compound, system, theory, remark, result
the reaction OC(O)CHC(O)O* → OC(O)CHCO* + O* on Pt(111), -, rev-vdW-DF2, this method missed its lab check, activation energy from the adsorbed reactant 0.98 eV
"*H2O → *OH + *H on (CH3)3CN*-precovered Mo(110), 2.9 (CH3)3CN* nm⁻²", 1.75 nm² surface supercell, optB88-vdW//rev-vdW-DF2, the same calculation in rev-vdW-DF2 missed its lab check on clean surfaces' barriers, activation energy from the adsorbed reactant 0.34 eV; reverse barrier referenced to the products adsorbed separately 1.94 eV
"*N2H4 → *NH2NH + *H on CH2CHCH2*-precovered Ir(111), 2.9 CH2CHCH2* nm⁻²", 1.03 nm² surface supercell, rev-vdW-DF2, this method missed its lab check on clean surfaces' barriers, activation energy from the adsorbed reactant 0.68 eV; ΔETS relative to the clean surface (gas-phase reference for both) 0.57 eV
reaction N2H4* → 2 NH2* on Ru(0001) precovered with 1.3 hfac per nm², "1.59 nm² cell, hfac: hexafluoroacetylacetonate", rev-vdW-DF2, this method missed its lab check on clean surfaces' barriers, activation energy from the adsorbed reactant 0.62 eV; reverse barrier referenced to the products adsorbed separately 1.62 eV
reaction H2* → 2 H* on Al/Cu-terminated θ-CuAl2(101), -, rev-vdW-DF2, "this method missed its lab check; only an estimate, as no saddle converged", activation energy from the adsorbed reactant 0.68 eV; apparent activation energy relative to the gas-phase reactant 0.63 eV
elementary step CCO* + * → CO* + C* on Rh(100), -, rev-vdW-DF2, this method missed its lab check, activation energy from the adsorbed reactant 0.42 eV
"AlH(CH3)2* → Al(CH3)2* + H* step on Al/Ni-terminated NiAl(110) carrying 3.0 preadsorbed N,N'-dimethylacetamidinate (Me-amd) ligands per nm²", "1.64 nm² cell, Me-amd: N,N'-dimethylacetamidinate", optB88-vdW//rev-vdW-DF2, the same calculation in rev-vdW-DF2 missed its lab check on clean surfaces' barriers, activation energy from the adsorbed reactant 0.02 eV; reverse barrier referenced to the products adsorbed separately 0.65 eV; apparent activation energy relative to the gas-phase reactant -0.89 eV
reaction Ru(acac)2(CO)2* → Ru(acac)(CO)2* + acac* on Al-terminated RuAl(100) precovered with 2.5 CH3 per nm², "1.61 nm² cell, acac: acetylacetonate", r2SCAN+rVV10//rev-vdW-DF2, the same calculation in rev-vdW-DF2 missed its lab check on clean surfaces' barriers, activation energy from the adsorbed reactant 0.88 eV
the reaction Co(CO)3(NO)* → Co(CO)3* + NO* on Co/Si-terminated CoSi2(110), -, RPBE//rev-vdW-DF2, a bond is so stretched that an adsorbate may be little more than its pieces; a ligand is bound by another atom than usual; the saddle has no imaginary mode on a rigid slab; it probably has a faster way to split; the top lies below the separated reactants or products, activation energy from the adsorbed reactant -0.07 eV
Al(CH2CHCH2)Cl* → AlCl* + CH2CHCH2* on Al-terminated Ni2Al3(10-11), -, rev-vdW-DF2, this method missed its lab check, activation energy from the adsorbed reactant 0.76 eV
SiH3N(CH3)2* → SiH2N(CH3)2* + H* step on Si-terminated t-WSi2(112) at a CO precoverage of 9.6 nm⁻², 1.24 nm² surface supercell, r2SCAN+rVV10//rev-vdW-DF2, "the same calculation in rev-vdW-DF2 missed its lab check on clean surfaces' barriers; the surface itself rearranges; the layer rearranges into a lower form than its reference; an adsorbed state may be short-lived; the layer has a lower arrangement that the search missed; the barrier may be far too high, as the path may not begin at the reactant's lowest pose; the saddle has no imaginary mode on a rigid slab; counts from the reactant's rearranged layer; the search may have missed a lower arrangement of the layer; may include a further rebuilding of the surface; the layer is metastable", activation energy from the adsorbed reactant 0.82 eV
reaction Hf(CH3)(NH3)Cp2* → Hf(CH3)(NH2)Cp2* + H* on Hf/N-terminated HfN(100), -, optB88-vdW//rev-vdW-DF2, the same calculation in rev-vdW-DF2 missed its lab check, activation energy from the adsorbed reactant 0.50 eV
reaction Ni(Cp)* → Ni* + (Cp)* on Ni/Si-terminated NiSi(010) (axes b < a < c), -, RPBE//rev-vdW-DF2, -, activation energy from the adsorbed reactant 0.81 eV